Compound, Symmetry, System, Theory, Remark, E_form [eV atom⁻¹]
WHfTe₂S₂, Cm, -, r2SCAN+rVV10, -, -0.78
TiMoCo6Al4, I4/mmm, -, PET-OMat-S (machine-learned potential), -, -0.45
Al2CS, I-42d, -, HSE06, -, -0.68
LaTe2S, Cmcm, "sheet, 1 layer", HSE06+D3(BJ), doubtful: it includes the strain energy of another functional's geometry, -1.43
Heusler YCu₂In, Fm-3m, -, PET-OMat-S (machine-learned potential), -, -0.33
ZrAu2, I4/mmm, -, r2SCAN+SOC, -, -0.67
B₅N₄P, I-4, -, PBEsol, -, -0.82
Ca3Pd4Bi2, C2/m, -, PBEsol, -, -0.65
ordered Mg₀.₄Cd₀.₆Te, C2, -, PBEsol, -, -0.55
SrAu₂Al₂, P4/nmm, -, PET-MAD-S 1.6 (machine-learned potential), -, -0.69
Ag2SiS3, Cmc21, -, PBEsol, -, -0.38
Mn₄Fe₄Co, I4/mmm, -, PBEsol, -, 0.07